InGa3Se3S, Zn substituting for Ga (next to 1 In, 1 S and 2 Se) in a sheet, 1 in 12 by optPBE-vdW -> net spin moment of the cell 1 μB, largest spin moment on one atom 0.156 μB
MoIn2SbO8 (Cmmm), neutral O vacancy (next to 1 Mo), 24-atom cell by r2SCAN+D3(BJ) (remark: not the ground state) -> net spin moment of the cell 2 μB, largest spin moment on one atom 0.569 μB
Na2CdSiSe4 (I-4), bismuth substitutional on silicon, 1 out of 4 by mBJ -> net spin moment of the cell 1 μB, largest spin moment on one atom 0.179 μB
Ba5Ta4O15 (P-3m1), ruthenium substitutional on tantalum (3-fold site), 1 out of 4 by MVS -> net spin moment of the cell 3.018 μB, largest spin moment on one atom 1.933 μB